Computed values

At the sX-LDA level, the (110) surface of Ca2MgAu (space group P4/mmm) (10.2 Å film) (remark: doubtful: it includes the strain energy of another functional's geometry) shows a surface formation energy of 0.6 J/m². At the HSE06 level, the (010) SrLaCuSe3 surface (space group P21/m) (d_slab = 10.3 Å) shows a surface formation energy of 0.7 J/m². According to PBEsol, ordered In0.5Al0.5Se (space group R3m) has a formation energy from the elements of -0.6 eV per atom. According to PBEsol, the (11-20) Co5NiCu surface (space group R3m) (d_slab = 3.7 Å) has a WF of 4.5 eV. According to r2SCAN, the Ru_Rh defect in PdRh2Se4 (space group Fd-3m) (x_Ru = 25%) has a density of states N(E) averaged over approximately EF ± 0.4 eV of 0.591 states/eV per atom. According to r2SCAN+D3(BJ), ordered Hf0.5Zr0.5S3 (space group Pm) has a D_calc of 4.678 g/cm^3, an average nearest-neighbor distance of 2.326 angstrom, a length of lattice vector a of 5.110 angstrom, a lattice parameter b of 3.608 angstrom, a unit-cell parameter c of 8.969 angstrom and an angle between the a and c axes of the conventional cell of 97.30 degrees. According to r2SCAN+D4, the (10-10) AlSiO3 surface (space group P-31m) (d_slab = 12.3 Å) has a valence band maximum below the vacuum level of 6.1 eV. According to PBEsol, gamma-CuMoO4 has a theoretical energy gap between occupied and unoccupied states of 0.300 eV.